Simulation summary

1. NbCoGa2 [P4/mmm]: HSE elastic tensor component C13 110.4 GPa, elastic tensor component C33 226.0 GPa, elastic tensor component C44 102.8 GPa, largest local spin magnetic moment μ_spin 1.339 Bohr magnetons, ν_VRH 0.271, isotropic aggregate VP 5.505 km/s
2. LuRhH6 [R-3m]: HSE elastic tensor component C13 46.01 GPa, elastic tensor component C33 146.4 GPa, elastic tensor component C44 32.12 GPa, ν_VRH 0.266, isotropic aggregate VP 4.458 km/s, vt (polycrystal) 2.517 km/s
3. BaPtZn2 [R-3m]: GGA-PBEsol elastic tensor component C13 26.86 GPa, elastic tensor component C33 82.67 GPa, elastic tensor component C44 10.83 GPa, ν_VRH 0.367, isotropic aggregate VP 3.216 km/s, vt (polycrystal) 1.474 km/s
4. In3GaAl2As6 [P-4m2]: GGA-PBEsol elastic tensor component C13 48.44 GPa, elastic tensor component C33 90.77 GPa, elastic tensor component C44 42.23 GPa, ν_VRH 0.280, calculated Vickers hardness (empirical relation) 4.916 GPa, isotropic aggregate VP 4.606 km/s
5. AlGa5N6 [R3]: GGA-PBEsol elastic tensor component C13 94.05 GPa, elastic tensor component C33 385.8 GPa, elastic tensor component C44 93.99 GPa, ν_VRH 0.259, calculated Vickers hardness (empirical relation) 16.56 GPa, isotropic aggregate VP 7.713 km/s
6. CaMg5P4 [P-3m1]: GGA-PBEsol elastic tensor component C13 31.59 GPa, elastic tensor component C33 100.9 GPa, elastic tensor component C44 38.79 GPa, ν_VRH 0.259, isotropic aggregate VP 6.815 km/s, vt (polycrystal) 3.889 km/s
7. Mg2SeTe [R-3m]: GGA-PBEsol elastic tensor component C13 32.96 GPa, elastic tensor component C33 104.3 GPa, elastic tensor component C44 39.04 GPa, ν_VRH 0.228, isotropic aggregate VP 4.810 km/s, vt (polycrystal) 2.854 km/s
8. Sc2ZnHfO6 [R3]: GGA-PBEsol elastic tensor component C13 110.0 GPa, elastic tensor component C33 237.1 GPa, elastic tensor component C44 58.74 GPa, ν_VRH 0.334, isotropic aggregate VP 6.506 km/s, vt (polycrystal) 3.248 km/s
9. ScCuSe2 [P-42_1m]: HSE elastic tensor component C13 54.89 GPa, elastic tensor component C33 97.35 GPa, elastic tensor component C44 42.13 GPa, ν_VRH 0.280, isotropic aggregate VP 4.692 km/s, vt (polycrystal) 2.595 km/s
10. KGaPH [P3m1]: DFT-LDA elastic tensor component C13 22.82 GPa, elastic tensor component C33 42.28 GPa, elastic tensor component C44 27.90 GPa, ν_VRH 0.226, isotropic aggregate VP 5.061 km/s, vt (polycrystal) 3.012 km/s
11. Mg3CdO4 [P3m1]: GGA-PBEsol elastic tensor component C13 79.41 GPa, elastic tensor component C33 200.2 GPa, elastic tensor component C44 29.09 GPa, ν_VRH 0.358, isotropic aggregate VP 6.316 km/s, vt (polycrystal) 2.968 km/s
12. Pt2CuAl [I4/mmm]: GGA-PBEsol elastic tensor component C13 189.5 GPa, elastic tensor component C33 267.7 GPa, elastic tensor component C44 102.9 GPa, polarization-averaged intraband plasma energy 6.805 eV, in-plane Drude plasma frequency 5.897 eV, free-carrier plasma energy in the c direction 8.330 eV
13. MgY2Sc [P4/mmm]: GGA-PBEsol (remark: doubtful: it relaxed to a cell whose proportions differ from the given one's by over 8%) elastic tensor component C13 40.52 GPa, elastic tensor component C33 45.93 GPa, elastic tensor component C44 35.24 GPa, polarization-averaged intraband plasma energy 2.726 eV, in-plane Drude plasma frequency 2.877 eV, free-carrier plasma energy in the c direction 2.393 eV
14. HfAgCu [I4mm]: GGA-PBEsol elastic tensor component C13 121.3 GPa, elastic tensor component C33 204.5 GPa, elastic tensor component C44 63.38 GPa, polarization-averaged intraband plasma energy 3.083 eV, in-plane Drude plasma frequency 3.393 eV, free-carrier plasma energy in the c direction 2.344 eV
15. CuCd2InS4 [I-42m]: HISS elastic tensor component C13 58.37 GPa, elastic tensor component C33 88.69 GPa, elastic tensor component C44 34.21 GPa, ν_VRH 0.342, isotropic aggregate VP 4.535 km/s, vt (polycrystal) 2.222 km/s
16. Mg4CdTe5 [I-4m2]: GGA-PBEsol elastic tensor component C13 32.41 GPa, elastic tensor component C33 46.03 GPa, elastic tensor component C44 16.88 GPa, ν_VRH 0.354, isotropic aggregate VP 3.574 km/s, vt (polycrystal) 1.700 km/s
17. In2LuAlS6 [R3]: GGA-PBEsol elastic tensor component C13 58.03 GPa, elastic tensor component C33 125.2 GPa, elastic tensor component C44 34.38 GPa, ν_VRH 0.325, isotropic aggregate VP 5.113 km/s, vt (polycrystal) 2.605 km/s
18. Zn2PAt [I-42d]: GGA-PBEsol elastic tensor component C13 38.87 GPa, elastic tensor component C33 68.68 GPa, elastic tensor component C44 26.52 GPa, ν_VRH 0.316, isotropic aggregate VP 3.473 km/s, vt (polycrystal) 1.802 km/s
19. SrAg2Au [R3m]: GGA-PBEsol elastic tensor component C13 24.96 GPa, elastic tensor component C33 58.97 GPa, elastic tensor component C44 16.77 GPa, polarization-averaged intraband plasma energy 5.205 eV, in-plane Drude plasma frequency 5.784 eV, free-carrier plasma energy in the c direction 3.790 eV
20. LiHfNO [P-6m2]: GGA-PBEsol elastic tensor component C13 63.78 GPa, elastic tensor component C44 102.0 GPa, ν_VRH 0.326
21. WRh2Cu [I4/mmm]: GGA-PBEsol elastic tensor component C13 242.8 GPa, elastic tensor component C33 414.0 GPa, elastic tensor component C44 149.5 GPa, ν_VRH 0.320, isotropic aggregate VP 5.634 km/s, vt (polycrystal) 2.902 km/s
22. CdZn4S5 [R3m]: GGA-PBEsol elastic tensor component C13 46.69 GPa, elastic tensor component C33 137.3 GPa, elastic tensor component C44 25.12 GPa, ν_VRH 0.324, isotropic aggregate VP 5.084 km/s, vt (polycrystal) 2.597 km/s
23. AgMg2GaO4 [I-42m]: GGA-PBEsol elastic tensor component C13 106.3 GPa, elastic tensor component C33 126.1 GPa, elastic tensor component C44 49.84 GPa, ν_VRH 0.368, isotropic aggregate VP 5.881 km/s, vt (polycrystal) 2.688 km/s
24. Ba2CaSbBr2Cl [P4/mmm]: HISS elastic tensor component C13 8.36 GPa, elastic tensor component C33 78.98 GPa, elastic tensor component C44 10.83 GPa, ν_VRH 0.249, isotropic aggregate VP 3.602 km/s, vt (polycrystal) 2.083 km/s
25. LiIn3As2Te2 [P-4m2]: GGA-PBEsol elastic tensor component C13 28.15 GPa, elastic tensor component C33 47.92 GPa, elastic tensor component C44 14.96 GPa, ν_VRH 0.318, isotropic aggregate VP 3.337 km/s, vt (polycrystal) 1.723 km/s
26. TiRh2Li [P4/mmm]: HSE elastic tensor component C13 80.79 GPa, elastic tensor component C33 236.5 GPa, elastic tensor component C44 56.39 GPa, ν_VRH 0.298, isotropic aggregate VP 5.469 km/s, vt (polycrystal) 2.932 km/s
27. Be2Zn3S4Se [I-4m2]: HSE elastic tensor component C13 61.46 GPa, elastic tensor component C33 123.9 GPa, elastic tensor component C44 55.64 GPa, ν_VRH 0.272, isotropic aggregate VP 5.987 km/s, vt (polycrystal) 3.353 km/s
28. W2IrRu [P4/mmm]: r²SCAN elastic tensor component C13 251.3 GPa, elastic tensor component C33 535.7 GPa, elastic tensor component C44 198.5 GPa, ν_VRH 0.291, isotropic aggregate VP 5.537 km/s, vt (polycrystal) 3.008 km/s
29. Na2SrPbI6 [R3]: GGA-PBEsol elastic tensor component C13 13.46 GPa, elastic tensor component C33 21.72 GPa, elastic tensor component C44 6.88 GPa, ν_VRH 0.356, isotropic aggregate VP 2.234 km/s, vt (polycrystal) 1.055 km/s
30. KTlO2 [P-3m1]: GGA-PBEsol elastic tensor component C13 27.96 GPa, elastic tensor component C33 172.5 GPa, elastic tensor component C44 16.85 GPa, ν_VRH 0.330, isotropic aggregate VP 4.041 km/s, vt (polycrystal) 2.034 km/s
31. ScRh2Ag [P4/mmm]: GGA-PBEsol elastic tensor component C13 149.6 GPa, elastic tensor component C33 222.9 GPa, elastic tensor component C44 97.10 GPa, polarization-averaged intraband plasma energy 4.916 eV, in-plane Drude plasma frequency 5.170 eV, free-carrier plasma energy in the c direction 4.365 eV
32. MoIrGeSi [P4mm]: GGA-PBEsol elastic tensor component C13 175.1 GPa, elastic tensor component C33 364.9 GPa, elastic tensor component C44 49.96 GPa, polarization-averaged intraband plasma energy 6.250 eV, in-plane Drude plasma frequency 6.497 eV, free-carrier plasma energy in the c direction 5.724 eV